Simulation summary

Within r2SCAN-D4/SMD//B3LYP-D4, the wet-etch reaction in which aqueous OH⁻ breaks the Si-Si bond of silicon modeled as a Si(SiH<sub>3</sub>)(OH)F-SiH<sub>3</sub> cluster (microsolvated by 3 extra waters, 1 mol/L etchant, associative route) (remark: this method missed its lab check; the change with temperature is unreliable) is found to have a log10 of the Eyring rate per bond in s⁻¹ (80 °C, 1 mol/L of etchant) of 6.8.
Mo(NH)I3 adsorbed on Mo/N-terminated β-Mo2N(001) was studied in r2SCAN+rVV10//rev-vdW-DF2 (remark: the same calculation in rev-vdW-DF2 missed its lab check; the program warned about an electronic state; some starts fell apart, so it may be short-lived), where its formation energy (against Mo(s), HI(g), NH3(g) and H2(g)) equals -6.56 eV.